Calculations on cobalt palladium oxide (CoPdO3) in R3, rhombohedral (R3-ordered, unlike-pair fraction 62%) with MACE-MPA-0 (machine-learned potential) yield a VRH shear modulus G of 47.64 GPa, a polycrystalline Young's modulus (Hill) of 130.0 GPa, a Γ-point frequency of the computational cell's topmost phonon branch of 524.2 cm-1, a relative energy vs. R-3 ordering of 18.88 meV atom⁻¹, a polycrystalline Poisson's ratio ν (Hill average) of 0.365 and a longitudinal sound velocity vl (polycrystalline) of 5.856 km s⁻¹.